DFT results

formula; symmetry; system; functional; remark; electron affinity (EA) [eV]; measured
Al2 In1 N2 P1 (11-20) surface; P3m1, trigonal; 6.9 Å film; r2SCAN; -; 4.31; -
As1 Ga3 P2 (010) surface; Imm2, orthorhombic; 17.8 Å film; HSE06@PBE; -; 3.87; -
Bi2 S3 Sb2 Se1 Te2; Cm, monoclinic; 2D slab, 2 layers; PBE+D3(BJ); doubtful; 4.36; -
wurtzite GaSb; P63mc; (10-10) surface, 11.4 Å film; revPBE; -; 3.69; GaSb (F-43m): electron affinity 4.06 eV (approximate value)
Cu1 In1 Te2 (110) surface; I-42d, tetragonal; 8.9 Å film; PBEsol+D3; -; 3.82; -
B1 In1 P2 (11-20) surface; R3m, rhombohedral; 3.7 Å film; RPBE; -; 3.95; -
alpha-GeTe (11-20) surface; -; 4.2 Å film; PBEsol; -; 4.15; GeTe (R3m): electron affinity 4.2 eV (2e+20 carriers per cm³, from Al-Al2O3-GeTe junction, tunnelling)
Cd1 Cu2 S4 Ti1 (100) surface; I-42m, tetragonal; 5.4 Å film; PBE; -; 4.56; -